First-principles data

Calculations on the N-O pair (both atoms off-center substitutionals on Ni sites) in NiSi (nickel monosilicide) (space group Pnma) (MnP type, 96-site supercell, r = 4.03 Å (lattice-site distance 2.69 Å), no common host neighbours, N has 3 Si and 1 Ni nearest neighbours, O has 3 Si) with DFT (r2SCAN) yield a shortest oxygen-silicon distance of 1.73 angstrom and an offset Δr(O) from the lattice site of 1.16 angstrom.